[TASK] interstitial H near the interface of amorphous Al2O3 on ZnO(11-20), 5.5 Å into ZnO from interface 1, bonded to 1 O in charge state +1 and to 3 Zn in charge state -1 (remark: one site in one model; shallow levels aren't counted): charge state with minimum formation energy at the ZnO VBM = 1 e, charge state with the lowest formation energy for E_F at the CBM of ZnO = -1 e